* 0.50 ML O/W(110) in the (2×1) phase (3-fold hollow sites), reaction Mo(CO)6 → Mo(CO)5* + CO*, 1.13 nm² cell: r²SCAN+rVV10 d<sub>TS</sub>(Mo–C) of the bond cleaved in the reaction 2.79 Å, minimum possible magnitude of the transition state's imaginary frequency 28 1/cm, zero-point energy of the transition state less that of the separated reactants -0.01 eV
* clean Ru(0001), reaction TiI4 → TiI3* + I* at a full inhibitor layer of aniline (bound by aniline → C6H6N* + ½ H2; 1.9 per nm²), 1.57 nm² cell: r²SCAN+rVV10 (remark: not checked against measurements; from a constrained structure, not a true saddle; other bonds change too; the inhibitors move aside, over an unknown barrier) transition-state energy relative to the separated reactants -4.67 eV
* amorphous SiO2 with 4.1 OH per nm², reaction Ru(tmm)(CO)3 → Ru(tmm)(CO)2* + CO (Ru(tmm)(CO)3 = tricarbonyl(trimethylenemethane)ruthenium) at a full inhibitor layer of 1,3-diisopropylimidazol-2-ylidene (bound by IiPr + H* → C9H17N2*; 0.7 per nm²), 1.45 nm² cell, gas at 10 Pa: transition-state theory on r²SCAN+rVV10 (remark: not checked against measurements; an unconfirmed saddle; one patch of a glass that a learned potential made; the slab has a lower form; with estimated vibrations) log10(r<sub>net</sub> / s⁻¹) per site at 150 °C, competing reactions neglected -14.9, log10(r<sub>net</sub> / s⁻¹) per site at 250 °C, competing reactions neglected -12.4, log10(r<sub>net</sub> / s⁻¹) per site at 350 °C, competing reactions neglected -10.6
* amorphous Ta<sub>2</sub>O<sub>5</sub> surface with an OH density of 4.7 nm⁻², reaction MoCl5 → MoCl4* + Cl* at a full inhibitor layer of ethanol (bound by EtOH + OH* → C2H5O* + H2O; 4.7 per nm²), 1.27 nm² cell, gas at 10 Pa: transition-state theory on optB88-vdW//r²SCAN+rVV10 (remark: not checked against measurements; an unconfirmed saddle; in the adsorbed product the ligand only bridges to the surface; one patch of a glass that a learned potential made; the product can fall back, so it assumes a further step that takes 1 s; the slab has a lower form; with estimated vibrations) log10(r<sub>net</sub> / s⁻¹) per site at 550 °C, competing reactions neglected -12.7
* amorphous WO<sub>3</sub> with an OH density of 4.1 nm⁻², as a model of native W oxide, reaction C5H13O2Si* + H2O → C5H14O3Si + H* at a full inhibitor layer of trimethoxy(propyl)silane (bound by Si(nPr)(OMe)3 + H* → SiC5H13O2* + CH4O; 2.0 per nm²), 1.46 nm² cell, gas at 10 Pa: transition-state theory on HSE06-D3(BJ)//r²SCAN+rVV10 (remark: r2SCAN+rVV10 missed its lab check on layers' densities and losses; one patch of a glass that a learned potential made) log10(r<sub>net</sub> / s⁻¹) per site at 150 °C, competing reactions neglected -9.7, log10(r<sub>net</sub> / s⁻¹) per site at 250 °C, competing reactions neglected -7.8, log10(r<sub>net</sub> / s⁻¹) per site at 350 °C, competing reactions neglected -6.5, log10(r<sub>net</sub> / s⁻¹) per site at 450 °C, competing reactions neglected -5.5
* clean TiN(100), Mo(CO)6 adsorbed on a full inhibitor layer of trimethoxy(phenyl)silane (bound by SiPh(OMe)3 → SiC8H11O2* + CH3O*; 1.1 per nm²), less one molecule per cell,, 1.78 nm² cell: transition-state theory on optB88-vdW//r²SCAN+rVV10 (remark: not checked against measurements; its electronic state is in doubt; with estimated vibrations) Arrhenius activation energy of molecular desorption at 250 °C 1.75 eV, log10 of the molecular desorption rate constant in s⁻¹ at 150 °C -1.9, log10 of the molecular desorption rate constant in s⁻¹ at 250 °C 2.1, log10 of the molecular desorption rate constant in s⁻¹ at 350 °C 4.8
* Si<sub>0.5</sub>Ge<sub>0.5</sub>(100) surface in which each Si–Ge dimer has OH on Si and H on Ge, with the OH alternating between the two sides of the row, MoF6 adsorbed, 1.22 nm² cell: transition-state theory on HSE06-D3(BJ)//r²SCAN+rVV10 (remark: not checked against measurements; an electron probably moves on adsorption; its electronic state is in doubt; one random arrangement of the alloy) Arrhenius activation energy of molecular desorption at 250 °C 0.99 eV, log10 of the molecular desorption rate constant in s⁻¹ at 150 °C 3.8, log10 of the molecular desorption rate constant in s⁻¹ at 250 °C 6.1, log10 of the molecular desorption rate constant in s⁻¹ at 350 °C 7.7, log10 of the molecular desorption rate constant in s⁻¹ at 450 °C 8.7
* clean Cu(111), RuO4 adsorbed on a full inhibitor layer of isopropanol (bound by iPrOH → C3H7O* + ½ H2; 3.4 per nm²), less one molecule per cell,, 1.48 nm² cell, gas at 10 Pa: transition-state theory on rev-vdW-DF2//r²SCAN+rVV10 (remark: not checked against measurements; the inhibitors move aside, over an unknown barrier; with estimated vibrations) log10(equilibrium coverage) of the molecularly adsorbed species at 250 °C, as a fraction of sites and with reactions neglected 0.0
* amorphous Al2O3 with 7.2 F per nm², methoxo(methyl)bis(methylcyclopentadienyl)hafnium adsorbed, 2.22 nm² cell: transition-state theory on optB88-vdW//r²SCAN+rVV10 (remark: not checked against measurements; one patch of a glass that a learned potential made; the slab has a lower form) Arrhenius activation energy of molecular desorption at 250 °C 2.19 eV, log10 of the molecular desorption rate constant in s⁻¹ at 150 °C -5.5, log10 of the molecular desorption rate constant in s⁻¹ at 250 °C -0.5, log10 of the molecular desorption rate constant in s⁻¹ at 350 °C 2.9, log10 of the molecular desorption rate constant in s⁻¹ at 450 °C 5.3
* clean (001) surface of C54-type TiSi<sub>2</sub>, reaction C4H9S* + H2O → BuSH + OH* at a full inhibitor layer of butanethiol (bound by BuSH → C4H9S* + H*; 5.1 per nm²), 1.57 nm² cell, gas at 10 Pa: transition-state theory on r²SCAN+rVV10 (remark: this method missed its lab check on layers' densities and losses; a higher saddle may lie on the way; the slab has a lower form) Arrhenius activation energy of the reaction from the adsorbed state at 250 °C 0.33 eV, log10 A (s⁻¹), reaction from the adsorbed state, 250 °C 11.2, log10 of the rate constant from the adsorbed state in s⁻¹ at 250 °C 8.0, log10 of the reverse rate constant in s⁻¹ at 250 °C 10.1, log10 γ (γ = reaction probability per collision) at 250 °C -5.9
* amorphous MoO<sub>3</sub> with 4.1 × 10¹⁴ OH/cm² (model of Mo native oxide), reaction O-H* + Hf(MeCp)2Me2 → O-Hf(MeCp)Me2* + MeCpH (Hf(MeCp)2Me2 = dimethylbis(methylcyclopentadienyl)hafnium), 1.46 nm² cell: r²SCAN+rVV10 (remark: this method missed its lab check on barriers; from a constrained structure, not a true saddle; one patch of a glass that a learned potential made) ΔE‡ (from the adsorbed state) 0.94 eV, transition-state energy relative to the separated reactants -0.06 eV
* hydroxylated (0001) face of hexagonal La<sub>2</sub>O<sub>3</sub> at an areal OH density of 10.0 nm⁻², MoOCl4 adsorbed, 1.20 nm² cell: rev-vdW-DF2//r²SCAN+rVV10 (remark: not checked against measurements; includes a surface proton's move; the adsorbed molecule has a nearly broken bond; the slab has a lower form; the surface has many forms, and lower ones may exist) energy change on adsorption of the intact molecule (negative if bound) -3.00 eV
* clean Pt(111), MoCl5 adsorbed on a full inhibitor layer of pyridine (bound by pyridine → C5H4N* + ½ H2; 4.2 per nm²), less one molecule per cell,, 1.67 nm² cell, gas at 10 Pa: transition-state theory on optB88-vdW//r²SCAN+rVV10 (remark: not checked against measurements; the inhibitors move aside, over an unknown barrier; with estimated vibrations) log10(equilibrium coverage) of the molecularly adsorbed species at 400 °C, as a fraction of sites and with reactions neglected -1.5
* amorphous Si<sub>3</sub>N<sub>4</sub> with 4.3 NH<sub>2</sub>/nm² and 4.3 NH/nm² vs amorphous SiO<sub>2</sub> with 4.1 OH/nm², initial uptake of bis(acetylacetonato)dicarbonylruthenium with no inhibitor, precursor at 10 Pa: transition-state theory on r²SCAN+rVV10 (no better than guessing on published processes) (remark: this method missed its lab check on sticking probabilities; first steps on ideal surfaces, not a film's selectivity; one patch of a glass that a learned potential made; the limits are for a further step that takes 1 s or no time; the slab has a lower form; this approach missed its lab check on selectivity; uptake on Si3N4 may be too low; uptake on SiO2 is rough) lower bound of log10 of the Si<sub>3</sub>N<sub>4</sub>-to-SiO<sub>2</sub> uptake-rate ratio at 150 °C -8.5, log10 of the Si<sub>3</sub>N<sub>4</sub>/SiO<sub>2</sub> uptake rate ratio, upper limit, at 150 °C -3.4
* Ge(100)-(2×1) with H-Ge-Ge-H surface dimers (one H per dimer atom), reaction PCl3 → PCl2* + Cl*, 1.28 nm² cell: rev-vdW-DF2//r²SCAN+rVV10 (remark: r2SCAN+rVV10 missed its lab check on barriers; a structure isn't fully relaxed; an approximate top, which may be no true saddle; other bonds change too; the saddle may be that of another motion) ΔE‡ (from the adsorbed state) 1.24 eV, transition-state energy relative to the separated reactants 0.95 eV
* clean NiAl(110), reaction C4H9S* → C4H9* + S* at a full inhibitor layer of butanethiol (bound by BuSH → C4H9S* + ½ H2; 6.5 per nm²), 0.92 nm² cell: RPBE//r²SCAN+rVV10 (remark: r2SCAN+rVV10 missed its lab check on layers' densities and losses) activation energy (E<sub>act</sub>) 1.14 eV
* HfO<sub>2</sub>(-111) (monoclinic, hydroxylated, terminal OH 2.3/nm², bridging OH 2.3/nm²), MoF6 adsorbed, 1.31 nm² cell: transition-state theory on rev-vdW-DF2//r²SCAN+rVV10 (remark: not checked against measurements; includes a rearrangement of the surface; the adsorbed molecule has a nearly broken bond; the reference surface relaxed to a lower form) Arrhenius activation energy of molecular desorption at 250 °C 1.91 eV, log10 of the molecular desorption rate constant in s⁻¹ at 150 °C -4.0, log10 of the molecular desorption rate constant in s⁻¹ at 250 °C 0.4, log10 of the molecular desorption rate constant in s⁻¹ at 350 °C 3.3, log10 of the molecular desorption rate constant in s⁻¹ at 450 °C 5.4
* bare cubic TaN(100), distorted, reaction Hf(OiPr)4 → Hf(OiPr)3* + OiPr* (Hf(OiPr)4 = tetraisopropoxohafnium), 1.54 nm² cell, gas at 10 Pa: transition-state theory on rev-vdW-DF2//r²SCAN+rVV10 (remark: this method missed its lab check on sticking probabilities; a structure isn't fully relaxed; its electronic state is in doubt; the ideal slab's distortion is peculiar to this cell; the product can fall back, so it assumes a further step that takes 1 s; with estimated vibrations) log10(r<sub>net</sub> / s⁻¹) per site at 150 °C, competing reactions neglected -10.0, log10(r<sub>net</sub> / s⁻¹) per site at 250 °C, competing reactions neglected -8.2, log10(r<sub>net</sub> / s⁻¹) per site at 350 °C, competing reactions neglected -7.0, log10(r<sub>net</sub> / s⁻¹) per site at 450 °C, competing reactions neglected -6.1
* clean Co(0001), reaction C4H7O* + H2O → butanal + OH* at a full inhibitor layer of butanal (bound by butanal → C4H7O* + ½ H2; 6.1 per nm²), 1.47 nm² cell, gas at 10 Pa: transition-state theory on optB88-vdW//r²SCAN+rVV10 (remark: r2SCAN+rVV10 missed its lab check on layers' densities and losses; a higher saddle may lie on the way) log10 of the reverse rate constant in s⁻¹ at 250 °C 9.6, log10 γ (γ = reaction probability per collision) at 250 °C -16.4
* wurtzite-type CoO(0001) surface with a bridging OH coverage of 5.7 nm⁻² (model of the native oxide of Co), reaction HfCl4 → HfCl3* + Cl* at a full inhibitor layer of 3-hexyne (bound by hexyne + H* → C6H11*; 2.8 per nm²), less one molecule per cell,, 1.40 nm² cell, gas at 10 Pa: transition-state theory on optB88-vdW//r²SCAN+rVV10 (remark: not checked against measurements; this method nearly closes the oxide's gap; with estimated vibrations) log10 of the rate constant from the adsorbed state in s⁻¹ at 250 °C 10.7
* Si(100)-(2×1) with one Si–NH<sub>2</sub> and one Si–H per dimer and all Si–NH<sub>2</sub> sites along the same edge of the row, reaction [C4H9S]* + Ru(tmm)(CO)3 → [C4H9S]Ru(tmm)(CO)2* + CO (Ru(tmm)(CO)3 = tricarbonyl(trimethylenemethane)ruthenium) at a full inhibitor layer of butanethiol (bound by BuSH + NH2* → C4H9S* + NH3; 3.4 per nm²), 1.18 nm² cell: r²SCAN+rVV10 (remark: not checked against measurements) energy change of reaction from isolated reactants to adsorbed products 0.87 eV, reaction energy from the separated reactants to the separated products 0.88 eV
* clean Mo(110), reaction [C6H6N]* + Si(OH)(OtBu)3 → OH* + [C6H6N]Si(OtBu)3* (Si(OH)(OtBu)3 = tris(tert-butoxy)(hydroxy)silane) at a full inhibitor layer of aniline (bound by aniline → C6H6N* + ½ H2; 2.6 per nm²), 1.54 nm² cell: rev-vdW-DF2//r²SCAN+rVV10 (remark: not checked against measurements) transition-state energy relative to the separated reactants 1.71 eV, ΔE‡ (from the adsorbed state) 2.56 eV, energy change of reaction from isolated reactants to adsorbed products 0.27 eV
* amorphous InGaZnO<sub>4</sub> surface with an OH density of 6.9 nm⁻², tetrakis(ethylmethylamido)hafnium adsorbed, 2.33 nm² cell, gas at 10 Pa: transition-state theory on rev-vdW-DF2//r²SCAN+rVV10 (remark: not checked against measurements; includes a rearrangement of the surface; one patch of a glass that a learned potential made; the adsorbed molecule has a nearly broken bond; the slab has a lower form) log10(equilibrium coverage) of the molecularly adsorbed species at 250 °C, as a fraction of sites and with reactions neglected 0.0